Simulation summary

Calculations on Ag2NiSn [#6] with DFT (PBE) yield an a-axis lattice constant of 5.569 angstrom, a length of lattice vector b of 4.490 angstrom, a unit cell dimension c of 5.636 angstrom, a density of 9.329 g/cm³, a mean nearest-neighbour (NN) spacing of 2.673 angstrom and an angle between the a and c axes of the conventional cell of 96.78 °.
With DFT (r2SCAN), we obtain for SrTi2HfO6 [#155] (at a pressure of 1.5 GPa) an electronic density of states near the Fermi level (within about 0.2 eV) of 0.299 states/eV per atom, a spin polarization around the Fermi energy of 81.36 % and a largest single-site spin moment (m_max) of 0.577 Bohr magnetons.
With DFT (PBE), we obtain for CdSnO3 [C2/m] an electron band mass of 0.17 m_0.
Calculations on a two-dimensional (2D) nanosheet of SnMgO2 (under an in-plane biaxial strain of +2%) with HSE06@PBE (remark: doubtful: the k-points may have missed a band edge, or a crossing of bands) yield a valence band maximum below the vacuum level of 5.76 eV.
With DFT (PBE), we obtain for Cs4TiSnI12 [R-3m] a formation energy from the elements of -1.16 eV per atom.
With hybrid DFT (HSE06), we obtain for Cu3TaAs2I2 [#35] ((010) in-plane biaxial strain of -1.5%) a calculated E_g of 1.05 eV.
In the lab, MgSiN2 (Pna21) shows a density of 3140 kg/m³ (ceramic, 300 K). Calculations on chalcopyrite MgSiN2 [#122] with DFT (PBE) yield a density of 3.093 g/cm³, a mean nearest-neighbour (NN) spacing of 1.849 angstrom, an a-axis lattice constant of 4.623 angstrom, a unit cell dimension c of 8.077 angstrom and a shortest interatomic distance involving Mg of 2.108 angstrom.
With DFT (PBE), we obtain for Hf2GeSiO8 [#35] a density of 7.546 g/cm³, a mean nearest-neighbour (NN) spacing of 1.887 angstrom, an a-axis lattice constant of 6.488 angstrom, a length of lattice vector b of 6.532 angstrom, a unit cell dimension c of 6.082 angstrom and an average of the 6 shortest interatomic distances from the Ge site of 1.949 angstrom.